Calculated properties

At the r2SCAN+U level, GdCu3Fe4O12 [Im-3] shows a calculated E$_{g}$^dir of 0.39 eV.
According to DFT (r2SCAN), La$_{10}$Pb$_{5}$I$_{2}$ [#8] has a magnetization M of 0.3 μB per atom.
At the DFT-PBE level, Nb$_{3}$Ni$_{5}$Sb$_{5}$ [#119] shows a volume of 20 A^3/atom.
At the r2SCAN+rVV10 level, RbTlTe [#11] shows a shear modulus of 6 GPa and an elastic modulus of 15 GPa.
According to DFT (r2SCAN), K2Se3 [Pnma] has a formation enthalpy of -1.0 eV/atom.
According to DFT (r2SCAN), EuTaCrB$_{6}$ [#44] has a bulk modulus B of 202 GPa.
At the DFT (r2SCAN) level, Zr$_{5}$Al$_{3}$ [#140] shows a magnetization M of 0.3 μB per atom.
At the the learned potential PET-OMATPES, at its own relaxed structure and not DFT's level, LiMnRe$_{3}$O$_{12}$ [#1] shows an equilibrium volume predicted by a machine-learned interatomic potential of 20.62 A^3/atom, a formation energy from a machine learning potential at its own optimized geometries of -1.788 eV/atom and a machine-learned force field energy above the hull of competing phases at MLFF-optimised geometries of 19 meV/atom.